DFT results

Crystal & Symmetry & Method & Result \\
\hline
La$_{10}$Bi$_{8}$O$_{27}$ & P1 & r2SCAN & shortest Bi–O distance 2.03 Å; shortest La–O distance 2.29 Å \\
Ni$_{2}$Cu$_{3}$In & P6/mmm & r2SCAN & first-neighbor distance r(Cu–Cu) 2.36 Å; shortest Ni–Cu distance 2.46 Å; shortest Ni–In distance 2.73 Å \\
HfPdZnAl & F$\bar{4}$3m & r2SCAN & shortest Hf–Pd distance 2.76 Å; shortest Hf–Zn distance 2.76 Å; shortest Pd–Al distance 2.76 Å \\
Sr2ThHfP4 & P2/m & r2SCAN+rVV10 & shortest Hf–P distance 2.70 Å; shortest Th–P distance 2.87 Å; shortest Sr–P distance 3.00 Å \\
MnOAt$_{2}$ & C2/m & r2SCAN+U+rVV10 & shortest Mn–O distance 1.78 Å; shortest Mn–At distance 2.82 Å \\
Ba$_{3}$YU$_{2}$O$_{9}$ & Cm & r2SCAN+U & shortest U–O distance 2.11 Å; shortest Y–O distance 2.22 Å; shortest Ba–O distance 2.72 Å \\
Ba3Rh4Sn16 & I4/mmm & r2SCAN & shortest Rh–Sn distance 2.66 Å; first-neighbor distance r(Sn–Sn) 2.77 Å; shortest Ba–Sn distance 3.80 Å \\
Zr$_{4}$RuZn$_{3}$ & P4/mmm & r2SCAN & shortest Zr–Ru distance 2.83 Å; shortest Zr–Zn distance 2.87 Å \\
Pd$_{2}$CrSe$_{2}$ & Ibam & r2SCAN & shortest Cr–Se distance 2.45 Å; shortest Pd–Se distance 2.50 Å \\
Ac$_{2}$NSeBr & C2/m & r2SCAN+rVV10 & shortest Ac–N distance 2.46 Å; shortest Ac–Se distance 3.09 Å; shortest Ac–Br distance 3.23 Å \\
Bi$_{2}$In$_{4}$S$_{9}$ & P$\bar{3}$c1 & r2SCAN & shortest In–S distance 2.59 Å; shortest Bi–S distance 2.75 Å \\
Sc$_{3}$Zn & Imma & r2SCAN & shortest Sc–Zn distance 2.64 Å \\
K2AgP & Cmcm & r2SCAN+rVV10 & shortest Ag–P distance 2.44 Å; first-neighbor distance r(K–K) 3.32 Å \\
AcAs & Fm$\bar{3}$m & r2SCAN+rVV10 & shortest Ac–As distance 3.21 Å \\
Ba$_{2}$PdGe$_{3}$ & Fmmm & r2SCAN & first-neighbor distance r(Ge–Ge) 2.52 Å; shortest Pd–Ge distance 2.52 Å; shortest Ba–Ge distance 3.50 Å; shortest Ba–Pd distance 3.50 Å \\
AgGaGeTe$_{4}$ & I$\bar{4}$ & r2SCAN+rVV10 & shortest Ge–Te distance 2.61 Å; shortest Ga–Te distance 2.64 Å; shortest Ag–Te distance 2.77 Å \\